Simulation summary

[ωB97M-V/C-PCM//B3LYP-D4] the aqueous oxidation of the Ge-H bond of Ge(GeH3)3-H (a cluster model of germanium) by ClO⁻, 3 further explicit waters, etchant at 1 mol/L, one-step oxidation (remark: this method missed its lab check; the change with temperature is unreliable; B3LYP-D4 and ωB97M-V disagree, so the saddle may be misplaced; only the oxidant's O transfer was searched, and its Cl transfer may be much faster; ωB97M-V's barriers for Ge and SiGe are far above those from measured etch rates): log₁₀(k_TST/s⁻¹) per bond (80 °C, [etchant] = 1 M) = -5.5
[HISS] an As vacancy near the interface of Al2O3 on In0.5Ga0.5As(110), 9.1 Å into the In0.5Ga0.5As from interface 2, the lower (110) face of In0.5Ga0.5As against Al2O3, at a site bonded to 2 Ga + 2 In, Fermi level at the VBM of In0.5Ga0.5As, against grey As (remark: one site in one model; the defect moves or rebonds away from this site; not checked against measurements): defect formation energy in charge state -3 = 6.84 eV